| Compound | Case | Method | Remark | Result |
|---|---|---|---|---|
| bis(1-dimethylamino-2-methyl-2-propoxo)germanium adsorbed on bare Cu(111) | coverage 0.67 × 10¹⁴ cm⁻², molecular state | r2SCAN+rVV10 | - | deformation energy of the surface 0.07 eV; deformation energy of the adsorbate 0.44 eV; interaction energy of the deformed adsorbate and surface -2.75 eV; nonlocal dispersion term of the adsorption energy -1.13 eV |
| free-standing TiO<sub>2</sub> in the rutile structure (P42/mnm, (110) slab, thickness = 4 cation layers) | 2×1 supercell, 2 HF adsorbed on each surface per 38 Å² cell | r2SCAN+rVV10 | the same calculation in HSE06 missed its lab check; sensitive to the arrangement of H; the k-mesh can miss a band edge | ionisation energy (from the bulk band edge, mean of both faces) 7.19 eV |
| Sn–O bond cleavage in Sn(OH)<sub>3</sub>-OSn(OH)<sub>3</sub> (a cluster model of SnO<sub>2</sub>) by HF in aqueous solution | 2 additional explicit waters, etchant concentration 1 mol/L, via initial coordination of the entering group to the metal | ωB97M-V/SMD//B3LYP-D4 | this method missed its lab check; includes the metal's uptake of water; the metal may hold too few waters; forms with a further bridge, which can be much lower, were left out | electronic energy of the reactant complex relative to the separated reactants -105.3 kJ/mol; electronic energy of the first transition state relative to the separated reactants (Sn-F forms and H transfer) -99.9 kJ/mol; electronic energy of the intermediate relative to the separated reactants (with the bond whole and a new group other than water on the metal) -172.5 kJ/mol; electronic energy of the second transition state relative to the separated reactants (Sn-O breaks) -129.8 kJ/mol; electronic energy of the product complex relative to the separated reactants -133.5 kJ/mol |
| aluminium nitride | C–H complex (C<sub>N</sub>–H<sub>i</sub>), charge +1, spin 1/2, about Cs symmetry, nucleus: N with 4 Al at 1.87 to 1.90 Å, 3.03 Å from the atom with the most spin, mean of 2 alike | HSE06 | - | net p spin on the atom (in its PAW sphere) 0.038 electrons |
| wurtzite AlN with Sc on 50% of the cation sites | (0001) film at 0% biaxial strain, one quasi-random Al24Sc24N48 cell, single domain | r2SCAN+rVV10 | not checked against measurements | elastic constant C11 287 GPa; elastic constant C12 167 GPa; elastic constant C13 141 GPa; elastic constant C33 124 GPa; elastic constant C44 118 GPa |
| CF<sub>2</sub>Cl + Br⁻ channel of DEA to gaseous CF<sub>2</sub>ClBr | - | B2GP-PLYP-D3(BJ)//ωB97X-D3(BJ) | not checked against measurements | thermochemical threshold energy at 0 K -0.58 eV |
| diffusion of the Ti vacancy in bulk rock-salt TiN | - | PBEsol | not checked against measurements | migration barrier 4.01 eV |
| H-transfer step from adsorbed CH<sub>3</sub>N(C)CH<sub>3</sub> to the W(110) surface, CH<sub>3</sub>N(C)CH<sub>3</sub>* → CH<sub>3</sub>N(C)CH<sub>2</sub>* + H* | - | harmonic transition-state theory on RPBE//rev-vdW-DF2 | - | log10 of the forward rate constant in s⁻¹ (200 °C) 5.6; log10 of the forward rate constant in s⁻¹ (300 °C) 6.9; log10 of the forward rate constant in s⁻¹ (400 °C) 7.7; log10 of the backward rate constant in s⁻¹ (300 °C, per site at unit coverages) 4.0 |
| monoclinic (P21/c) ZrO<sub>2</sub> where Gd occupies 6.25% of the cation sites and F occupies 3.12% of the anion sites | zero external stress, random alloy modelled by one Zr<sub>30</sub>Gd<sub>2</sub>O<sub>62</sub>F<sub>2</sub> SQS | r2SCAN+rVV10 | not checked against measurements | Hill bulk modulus 163 GPa; Hill shear modulus 87 GPa |
| Ru(0001)-(2×2) with 0.25 ML of O in hcp sites | surface Ru atom (bonded to 9 Ru, and to O and C of the adsorbate; 1.2 Å below the adsorbate-free surface's top heavy atom) beside intact adsorbed COS, adsorbate coverage of 0.99 per nm² | PBEsol ΔSCF on r2SCAN+rVV10 geometries | its lab check passed, but had no case like this; partly dissociated, with a bond stretched by over 18%; at best metastable, as a reacted form is lower | core-level Ru 3d5/2 binding energy (from the Fermi level, calibrated to one measured line) 279.69 eV; core-level Ru 3d5/2 binding-energy shift (relative to the substrate's own line) -0.30 eV |
| polar o-ZrO<sub>2</sub> with 6.25% of the cations replaced by Sr and 3.12% of the O sites left vacant as compensation | ε<sub>biax</sub> = +2%, (001) film, one Zr<sub>30</sub>Sr<sub>2</sub>O<sub>62</sub> SQS, monodomain, axes: 1 long, 3 along P (P = 0 in fluorite) | r2SCAN+rVV10 | not checked against measurements | piezoelectric constant d33,f of a clamped film (along its normal) -6.81 pm/V |
| amorphous form of Ga<sub>2</sub>O<sub>3</sub> | O atom (bonded to 4 Ga; 3.14 Å from the defect) at an O vacancy holding one H (charge +1; as H on metal; the missing O was bonded to 3 Ga; nearest metals Ga at 1.9 Å, Ga at 2.2 Å, Ga at 2.3 Å, Ga at 3.3 Å and Ga at 3.7 Å) | r²SCAN | not checked against measurements; a learned potential made the glass; without the cell's charged background, about 0.2 eV higher per unit of positive charge; with the core hole its sign may differ | initial-state O 1s binding-energy shift (relative to its element's mean in the defect-free film) 0.62 eV; initial-state O 1s binding-energy shift (relative to the same atom without the defect) -0.04 eV |
| WO<sub>2</sub> + H⁻ channel of DEA to gaseous WO<sub>2</sub>H | - | ωB97M-V//ωB97X-D3(BJ) | not checked against measurements; spin-contaminated | thermochemical threshold energy at 0 K 2.56 eV |
| zinc-blende Si<sub>0.5</sub>Ge<sub>0.5</sub> | K<sub>i</sub> migration, an ordered alloy, path: the lowest for long-range travel, charge +1 | PBEsol | a rival form or path lies close; not checked against measurements | lowest principal value of the saddle's elastic dipole less the ground state's orientation average (positive if it expands the crystal) -10.6 eV; middle principal value of the saddle's elastic dipole less the ground state's orientation average (positive if it expands the crystal) 7.7 eV; highest principal value of the saddle's elastic dipole less the ground state's orientation average (positive if it expands the crystal) 7.7 eV |
| the reaction SiClF3* → SiF3* + Cl* on Si-terminated C49-TiSi2(021) (axes a < c < b) | - | RPBE//rev-vdW-DF2 | the saddle is mainly another motion than the bond's breaking; the reactant is unbound in this method, so this means little | activation barrier from the adsorbed reactant 0.77 eV |
| Si–O bond cleavage in SiF<sub>3</sub>-OPO(OH)<sub>2</sub> (a cluster model of phosphosilicate glass) by HF<sub>2</sub>⁻ in aqueous solution | extra explicit waters: 3, etchant: 1 M, mechanism: associative | LC-ωPBE-D3(BJ)/SMD//B3LYP-D4 | this method missed its lab check | Gibbs energy of the reactant complex relative to the separated reactants (25 °C) -14.3 kJ/mol; Gibbs energy of the first transition state relative to the separated reactants (Si-O forms and H transfer, 25 °C) -8.9 kJ/mol; Gibbs energy of the first intermediate relative to the separated reactants (adduct, 25 °C) -41.9 kJ/mol; Gibbs energy of the second transition state relative to the separated reactants (2 H transfers, 25 °C) -36.0 kJ/mol; Gibbs energy of the second intermediate relative to the separated reactants (adduct, 25 °C) -45.3 kJ/mol; Gibbs energy of the third transition state relative to the separated reactants (Si-F forms and 3 H transfers, 25 °C) -30.8 kJ/mol |
| Ta at the coincidence interface of Mo(110) with Ru(0001) | substituting for Mo 1.2 Å from the interface plane, one solute atom per 1.05 nm², matched at 15:16 surface cells, rotated by 24.7°, Ru strained by 3% and 0.9% | r²SCAN | not checked against measurements; an idealized interface, with no sites tried inside the Ru | segregation energy from a substitutional site in bulk Mo (negative if bound) -0.06 eV |
| alpha-cristobalite SiO<sub>2</sub>(101) initially bearing 4.9 × 10¹⁴ F/cm², with one O replaced by 2 F at each of 3.7 × 10¹⁴ sites/cm² | reaction O(surface) + F2(g) → 2 F(surface) + 1/2 O2(g), simulation cell with a 1.63 nm² cross-section parallel to the surface | RPBE//r2SCAN+rVV10 | not checked against measurements | mean reaction energy (from zero up to this coverage) -3.67 eV |
| rutile TiO2 with 1 Hf for Ti in 8 formula units | (001) film at -2% biaxial strain, space group C2/m, the ideal rutile cell's axes a ≤ b | PBEsol | not checked against measurements | lattice constant a 4.538 Å; lattice constant b 4.538 Å; lattice constant c 3.016 Å; volume per formula unit 31.06 Å³; largest deviation of a cell angle from 90° 0.7 degrees |
| GeO2 on Ge(111) | Ge atom (bonded to 1 O at 1.80 Å and 3 Ge at 2.44 to 2.49 Å; 1.0 Å into the Ge from the interface) in a stack | HSE06 ΔSCF | atoms' shifts narrowly missed their lab check; one small model of the interface | core-level Ge 2p binding-energy shift (relative to the mean line inside the Ge) 0.55 eV |
| gas-phase dissociation SF5Br⁺ → SF4Br⁺ (as loosely held pieces) + F | - | ωB97M-V//ωB97X-D3(BJ) | not checked against measurements | dissociation energy at 0 K 1.74 eV |
| Pca2₁ ZrO<sub>2</sub> | biaxially strained (+2%) (111) film, monodomain state, direction 1 the long axis and direction 3 the polar axis, with P measured from fluorite | LDA | not checked against measurements | piezoelectric constant e33 -1.61 C/m²; piezoelectric constant e31 -1.77 C/m²; piezoelectric constant e32 -1.83 C/m²; piezoelectric constant e15 -0.29 C/m²; piezoelectric constant e24 0.82 C/m² |
| β-Si<sub>3</sub>N<sub>4</sub> (0001) with surface densities of 6.0 nm⁻² for NH<sub>2</sub> and 6.0 nm⁻² for NH | O atom (in C10H14IrO4; bonded to C and Ir; one of 4 alike) of the adsorbed product of the step N-H* + Ir(acac)3 → N-Ir(acac)2* + Hacac, adsorbate coverage of 0.67 per nm² | PBEsol ΔSCF on r2SCAN+rVV10 geometries | its lab check passed, but had no case like this; the product may have lower forms; less sure, as electrons probably drifted into a level that the hole pulls down | core-level O 1s binding energy (from the vacuum level of the adsorbate-free surface, calibrated to one measured line) 536.12 eV |
| the gas-phase ligand exchange WOCl4 + Si2H6 → WH(O)Cl3 + SiH3SiH2Cl | - | ωB97X-D3(BJ) | - | activation entropy at 298 K and 1 bar (from separated reactants, singlet path) -162.4 J/(mol K); zero-point contribution to the activation enthalpy (from separated reactants, singlet path) 6.6 kJ/mol |